Computed values

At the r²SCAN level, La7Ru3 (space group Pnma) shows a nearest-neighbour bond length d(La–Ru) of 2.53 Å. At the r2SCAN+U level, Rb3Na2PuF9 (space group P-3m1) shows a nearest-neighbour bond length d(Pu–F) of 2.16 Å, a nearest-neighbour bond length d(Na–F) of 2.20 Å and a nearest-neighbour bond length d(Rb–F) of 2.69 Å. According to r²SCAN, TiCu2Zn3 (space group P4/mmm) has a nearest-neighbour bond length d(Cu–Zn) of 2.53 Å and a nearest-neighbour bond length d(Ti–Zn) of 2.77 Å. At the r²SCAN level, MgAu2Al (space group P63/mmc) shows a nearest-neighbour bond length d(Au–Al) of 2.63 Å and a nearest-neighbour bond length d(Mg–Au) of 2.89 Å. At the r²SCAN level, Hf3Ir2Zn (space group P4/mmm) shows a nearest-neighbour bond length d(Hf–Ir) of 2.81 Å and a nearest-neighbour bond length d(Hf–Zn) of 2.86 Å. At the r²SCAN level, Rb7Au3O2 (space group I4/mmm) shows a nearest-neighbour bond length d(Rb–O) of 2.65 Å and a nearest-neighbour bond length d(Rb–Au) of 3.53 Å. According to r2SCAN+rVV10, XeF2 (space group I4/mmm) has a nearest-neighbour bond length d(Xe–F) of 2.01 Å. According to r²SCAN, SrMg2Cu2 (space group C2/m) has a shortest Cu–Cu bond length of 2.47 Å, a nearest-neighbour bond length d(Mg–Cu) of 2.69 Å and a nearest-neighbour bond length d(Sr–Cu) of 3.10 Å. At the r²SCAN level, Y2CoNi (space group Amm2) shows a nearest-neighbour bond length d(Co–Ni) of 2.39 Å, a nearest-neighbour bond length d(Y–Ni) of 2.85 Å and a nearest-neighbour bond length d(Y–Co) of 2.88 Å. At the r2SCAN+rVV10 level, C4H16I4N2O2Sn (space group P21/c) shows a nearest-neighbour bond length d(H–O) of 0.97 Å, a nearest-neighbour bond length d(N–H) of 1.03 Å, a nearest-neighbour bond length d(H–C) of 1.09 Å, a nearest-neighbour bond length d(H–I) of 2.69 Å and a nearest-neighbour bond length d(Sn–I) of 3.14 Å. According to r²SCAN, Mn2Pd3Pt7 (space group Fmmm) has a nearest-neighbour bond length d(Mn–Pd) of 2.75 Å, a shortest Pt–Pt bond length of 2.75 Å and a nearest-neighbour bond length d(Pd–Pt) of 2.76 Å. According to r²SCAN, TlInHfF6 (space group P42nm) has a nearest-neighbour bond length d(Hf–F) of 1.98 Å, a nearest-neighbour bond length d(In–F) of 2.47 Å and a nearest-neighbour bond length d(Tl–F) of 2.57 Å. At the r²SCAN level, Sc2AlSnC (space group P4/mmm) shows a nearest-neighbour bond length d(Al–C) of 2.02 Å, a nearest-neighbour bond length d(Sc–C) of 2.30 Å and a nearest-neighbour bond length d(Sc–Sn) of 3.06 Å. At the r²SCAN level, ordered Hf0.5Ti0.5Sb0.5P0.5 (space group P-3m1) shows a nearest-neighbour bond length d(Ti–P) of 2.48 Å, a nearest-neighbour bond length d(Hf–P) of 2.56 Å and a nearest-neighbour bond length d(Ti–Sb) of 2.82 Å. At the r2SCAN+rVV10 level, LaCeBr4 (space group P2/m) shows a nearest-neighbour bond length d(Ce–Br) of 3.01 Å and a nearest-neighbour bond length d(La–Br) of 3.03 Å. According to r²SCAN, Sr2NiPt4Si3 (space group P-4m2) has a nearest-neighbour bond length d(Pt–Si) of 2.42 Å, a nearest-neighbour bond length d(Ni–Pt) of 2.49 Å and a nearest-neighbour bond length d(Sr–Ni) of 3.22 Å. According to r2SCAN+U, Rb2NaCu2F7 (space group I4/mmm) has a nearest-neighbour bond length d(Cu–F) of 1.88 Å, a nearest-neighbour bond length d(Na–F) of 2.73 Å and a nearest-neighbour bond length d(Rb–F) of 2.84 Å. According to r²SCAN, LiEuP4O12 (space group C2/c) has a nearest-neighbour bond length d(P–O) of 1.49 Å, a nearest-neighbour bond length d(Li–O) of 1.94 Å and a nearest-neighbour bond length d(Eu–O) of 2.32 Å. According to r²SCAN, NbW (space group P4/nmm) has a shortest W–W bond length of 2.77 Å, a nearest-neighbour bond length d(Nb–W) of 2.78 Å and a shortest Nb–Nb bond length of 2.81 Å. At the r²SCAN level, La2MgIr3Sn4 (space group P-4m2) shows a nearest-neighbour bond length d(Ir–Sn) of 2.61 Å, a nearest-neighbour bond length d(Mg–Sn) of 2.75 Å and a nearest-neighbour bond length d(La–Ir) of 3.42 Å. At the r²SCAN level, Sc6Sn2C (space group Fm-3m) shows a nearest-neighbour bond length d(Sc–C) of 2.24 Å and a nearest-neighbour bond length d(Sc–Sn) of 3.20 Å. According to r²SCAN, Sr2OsH6 (space group Fm-3m) has a nearest-neighbour bond length d(Os–H) of 1.72 Å and a nearest-neighbour bond length d(Sr–H) of 2.70 Å. At the r²SCAN level, YPd2AgGa2 (space group P-3m1) shows a nearest-neighbour bond length d(Pd–Ga) of 2.54 Å, a nearest-neighbour bond length d(Ag–Ga) of 2.87 Å and a nearest-neighbour bond length d(Y–Pd) of 3.14 Å. At the r2SCAN+rVV10 level, C17H14O (space group P-1) shows a nearest-neighbour bond length d(C–H) of 1.08 Å, a nearest-neighbour bond length d(C–O) of 1.22 Å and a shortest C–C bond length of 1.36 Å.